Simulation summary

According to r2SCAN, the Ta-W-Mo compound TaW<sub>3</sub>Mo<sub>8</sub> (space group Cmmm, #65) has a formation energy of -0.04 eV/atom.

At the r2SCAN+rVV10 level, C<sub>10</sub>H<sub>20</sub>Cl<sub>2</sub>N<sub>4</sub>Pd (space group P2<sub>1</sub>/c, #14) shows an electron mass (along b) of 32 m_e and an electron mass (along c) of 36 m_e.

At the r2SCAN level, the Ba-Ag-In compound Ba<sub>2</sub>Ag<sub>3</sub>In<sub>6</sub> (space group P-62m, #189) shows a mean Bader basin volume (Ba) of 28.8 Å³, a mean Bader basin volume (Ag) of 26.9 Å³ and a mean Bader basin volume (In) of 27.9 Å³.

According to r2SCAN+rVV10, the 237Np Mössbauer spectrum of rubidium gold neptunium sulfide RbAuNpS<sub>3</sub> (space group Cmcm, #63) has an isomer shift against NpAl2 (Np) of 2 mm/s.